Computed values

crystal, space group, system, functional, room-temperature resistivity [uOhm cm]
ordered Hf2Ga0.5Al0.5N, "P-6m2, hexagonal", on the lattice of Ti4GaAlN2, r2SCAN, 17.3